At the r2SCAN meta-GGA level, MoPt₂Ge₂Si (Pmc2₁) shows a mean Bader basin volume (Mo) of 14.8 Å³, a mean Bader basin volume (Pt) of 19.1 Å³, a mean Bader basin volume (Ge) of 13.9 Å³ and a mean Bader basin volume (Si) of 12.4 Å³.

At the r2SCAN meta-GGA level, BaCuSeF (P4/nmm) shows a mean Bader basin volume (Ba) of 24.2 Å³, a mean Bader basin volume (Cu) of 14.2 Å³, a mean Bader basin volume (Se) of 28.6 Å³ and a mean Bader basin volume (F) of 14.7 Å³.

At the r2SCAN meta-GGA level, Sr₄Ag₂Au₅ (P2/m) shows a mean Bader basin volume (Sr) of 19.4 Å³, a mean Bader basin volume (Ag) of 27.2 Å³ and a mean Bader basin volume (Au) of 31.9 Å³.

According to r2SCAN+rVV10, C₈H₈Cl₄N₄Zn (Cmcm) has a mean Bader basin volume (Zn) of 12.2 Å³, a mean Bader basin volume (C) of 9.0 Å³, a mean Bader basin volume (N) of 13.7 Å³, a mean Bader basin volume (H) of 3.9 Å³ and a mean Bader basin volume (Cl) of 31.6 Å³.